Computed values

* N_O close to the SiO$_{2}$–Si$_{3}$N$_{4}$ interface, 5.2 Å into the amorphous SiO2 from interface 2, at a site bonded to 2 Si: HSE06 (remark: one site in one model; one charge is only metastable; this method missed its lab check) transition level above valence band of amorphous Si3N4 (+1/0) -1.10 eV, transition level below conduction band of amorphous Si3N4 (+1/0) 5.54 eV, transition level above valence band of amorphous SiO2 (+1/0) 1.26 eV, transition level below conduction band of amorphous SiO2 (+1/0) 6.21 eV